Simulation summary

At the r2SCAN+D4 level, C10H10O2S2 [No. 2] shows a net magnetic moment μ of 0.00 μB/atom.
According to r2SCAN+rVV10, LuYCl6 [No. 146] has a net magnetic moment μ of 0.00 μB/atom.
According to DFT-r2SCAN, Sr3Be3W2O12 [No. 230] has a net magnetic moment μ of 0.00 μB/atom.
At the DFT-r2SCAN level, Li2VS2 [No. 164] shows a net magnetic moment μ of 0.00 μB/atom.